DFT results

Task: estimate the GGA-PBEsol result for a neutral vacant O site (site 3 of 3) in double perovskite NaLa2IrO6 (supercell size: 40 atoms).
Answer: density of electronic states g(E) within roughly 0.4 eV on either side of the Fermi level 0.439 states/eV per atom, spin polarization around the Fermi energy -51.85 %, total magnetization of the cell 5.997 Bohr magnetons and largest local spin magnetic moment μ_spin 0.791 Bohr magnetons

Task: estimate the LDA result for CaScAu4Al2 [R-3m].
Answer: density of electronic states g(E) within roughly 0.4 eV on either side of the Fermi level 0.400 states/eV per atom

Task: estimate the GGA-PBEsol result for a neutral Cu vacancy in Ca3Cu2Ni2As4 [P-3m1] (33-atom cell).
Answer: density of electronic states g(E) within roughly 0.4 eV on either side of the Fermi level 0.424 states/eV per atom

Task: estimate the OFR2 result for a neutral Ir-on-Ga antisite defect in Ir7Ga [Fm-3m] (supercell size: 32 atoms).
Answer: density of electronic states g(E) within roughly 0.4 eV on either side of the Fermi level 0.832 states/eV per atom